Computed values

| compound | symmetry | system | method | theoretical bandgap energy [eV] | expt. |
|---|---|---|---|---|---|
| CrB-type YGe | Cmcm | (110) surface, 11.8 Å film | HSE | 0.00 | bulk YGe (Cmcm): band gap 0 eV (metallic, no gap) |
| TaGa2Al | I4/mmm | - | HSE | 0.00 | - |
| NbSnS4 | C2/m | - | rev-vdW-DF2 | 0.00 | - |
| Ta2W2Mo | R-3m | - | DFT-LDA | 0.00 | - |